Simulation summary

adsorbate-free anatase TiO2(101), reaction NH3 → NH2* + H* (dissociative adsorption), 1.16 nm² cell / r2SCAN+rVV10 / length of the new H-O bond in the product: 0.98 Å / length of the new N-Ti bond in the product: 1.93 Å